LaSH (space group #129)
functional: DFT (r2SCAN)
electron band mass: 0.44 m_0